Computed values

| Compound | Space group | Case | Functional | Remark | Result |
|---|---|---|---|---|---|
| BHF2(ads) → BF2(ads) + H(ads) on the Rh(111) surface | - | - | r2SCAN+rVV10//rev-vdW-DF2 | the same calculation in rev-vdW-DF2 missed its lab check; no saddle, as the path falls straight to the products; the slab's lower magnetic state isn't used; a reactant or product has no intact minimum | energy of the proposed path's top relative to the gas-phase reactant -0.31 eV |
| α-quartz silica | P3_221, no. 154 | Ag_Si, charge 0, spin 1/2, about C2 symmetry, nucleus: Si with 4 O at 1.61 to 1.65 Å, 1.65 Å from the atom with the most spin, mean of 2 alike | PBEsol on HSE06 geometries | HSE06, which gave the structure, may spread the hole too far; the isotropic part lacks core polarization | isotropic ²⁹Si hyperfine coupling a 14.2 MHz; axial ²⁹Si hyperfine coupling b (A∥ = a + 2b) -1.29 MHz |
| the reaction CHCHCH* → C2H2* + CH* on Ni/Si-terminated NiSi(111) | - | - | rev-vdW-DF2 | this method missed its lab check; a much lower path may exist | activation barrier from the adsorbed reactant 1.60 eV |
| baddeleyite-type hafnium oxide | - | Li_i–N_O complex, in its lowest form at each charge | DD-r2SCAN | the pair may not be bound; not checked against measurements | relaxation volume (charge +3, Fermi level at the valence band top) 4.1 Å³; relaxation volume (charge +3, Fermi level at the conduction band bottom) 7.8 Å³ |
| H_i at the a-SiO2/a-InGaZnO4 interface (model no. 2) | - | 1.5 Å into the amorphous SiO2 from interface 1, bonded to 1 O at charge +1, bonded to 1 O at charge -1, Fermi level at the VBM of amorphous InGaZnO4, against H2 molecules | r2SCAN | one site in one model; the H stays a proton, with its electrons on the stack's own atoms; not checked against measurements | formation energy (charge 0) 0.85 eV |
| polar o-phase (Pca21) Hf0.5Zr0.5O2 (010) film with 6 layers of metal ions and vacuum on both sides | - | polar axis c, Hf and Zr in alternate planes, with 1 × (3 O replaced by 2 N) on each face per 27 Å² cell | r2SCAN+rVV10 | not checked against measurements; the k-mesh can miss a band edge | ionisation energy (face with the higher vacuum level) 6.53 eV; ionisation energy (face with the lower vacuum level) 5.15 eV; electron affinity (face with the higher vacuum level) 4.08 eV; electron affinity (face with the lower vacuum level) 2.70 eV; theoretical band gap (counting any surface states) 2.45 eV |
| the gas-phase reaction Hf(CH3)2Cp2 + B(OH)(OSiH3)2 → Hf(OB(OSiH3)2)(CH3)2Cp + CpH | - | second reactant: a molecular model of boron's hydroxyl; surface modeled: silica | transition-state theory with Eckart tunneling on PBE0-D3(BJ)//ωB97X-D3(BJ) | not checked against measurements; part of the path wasn't followed, so the barrier may be higher | log10 of the rate constant in cm³ molecule⁻¹ s⁻¹ (100 °C, high-pressure limit) -26.4; log10 of the rate constant in cm³ molecule⁻¹ s⁻¹ (200 °C, high-pressure limit) -24.3; log10 of the rate constant in cm³ molecule⁻¹ s⁻¹ (300 °C, high-pressure limit) -22.9; log10 of the rate constant in cm³ molecule⁻¹ s⁻¹ (400 °C, high-pressure limit) -21.9 |
| TaF4(PH3) + F⁻ channel of DEA to gaseous TaF5(PH3) | - | - | ωB97M-V//ωB97X-D3(BJ) | not checked against measurements | thermochemical threshold energy at 0 K 2.80 eV |
| H-covered InP(001)-2×2 | - | reaction InCH3(g) + H* → InH(CH3)* (insertion in a surface bond) at a surface P atom, one H on each dimer, 1.39 nm² cell | transition-state theory on rev-vdW-DF2//r2SCAN+rVV10 | not checked against measurements; a lower path may exist | log10 of the rate of crossing the barrier in s⁻¹ (from the gas at 1 Torr, per free site, 400 °C) 2.6; log10 of the rate of crossing the barrier in s⁻¹ (from the gas at 1 Torr, per free site, 550 °C) 2.8; log10 of the rate of crossing the barrier in s⁻¹ (from the gas at 1 Torr, per free site, 700 °C) 2.9; log10 of the rate constant of crossing the barrier in s⁻¹ (from the adsorbed state, 400 °C) 8.6; log10 of the rate constant of crossing the barrier in s⁻¹ (from the adsorbed state, 550 °C) 9.5; log10 of the rate constant of crossing the barrier in s⁻¹ (from the adsorbed state, 700 °C) 10.2 |
| supported Co_2 cluster on bare c-TaN(100) with a distorted substrate | - | lowest form found, unreacted with the surface | r2SCAN+rVV10 | this method missed its lab check; the slab's magnetism may be an artefact; a soft, vacancy-free slab, unlike the real crystal; the reference is hcp Co, though this method puts fcc lower | energy per atom relative to the bulk metal 1.54 eV |
| gas-phase reaction Ru(CO)4(py) → Ru(CO)4 + pyridine | - | py: pyridine | CCSD(T)//PBE0-D3(BJ) | - | bond dissociation enthalpy at 298 K 106.9 kJ/mol |
| amorphous Ga-Zn-O with Ga:Zn = 1:1 | - | O atom (bonded to 2 Ga and 1 Zn; 2.57 Å from the defect) at an O vacancy holding one H (charge -1; as H on metal; the missing O was bonded to 2 Ga and 2 Zn; nearest metals Ga at 1.3 Å, Zn at 1.8 Å, Zn at 2.1 Å, Zn at 3.2 Å and Zn at 3.4 Å) | HSE06 on r2SCAN geometries | such values missed their lab check; a learned potential made the glass; metals trap two of the electrons, and in HSE06 such forms are almost never as stable as charge +1 | quadrupole coupling C_Q of ¹⁷O 4.48 MHz |